Calculated properties

HSE06+SOC gives ScNbCo<sub>2</sub>Bi<sub>2</sub> (space group Pmn2<sub>1</sub>) a 900 K thermoelectric power (TEP) without doping of -8 uV/K.
r2SCAN+U predicts that Ba<sub>3</sub>NiOs<sub>2</sub>O<sub>9</sub> (space group P-3m1) has a V<sub>zz</sub> at the Ni nucleus of 0.00 ×10²¹ V/m², a V<sub>zz</sub> at the Os nucleus of -0.96 ×10²¹ V/m², an asymmetry parameter of the electric field gradient at Os of 0.00, a magnitude of C<sub>Q</sub>(Os) of 20.0 MHz and a highest Os NQR frequency of 9.98 MHz.